Computed values

When L12 FeNi3 (Pm-3m) is calculated with DFT-r2SCAN, the formation energy is -0.13 eV per atom.

We ran r²SCAN+rVV10 on Mo8ZnO10 (I4_1md) and found that its formation energy is -1.74 eV per atom.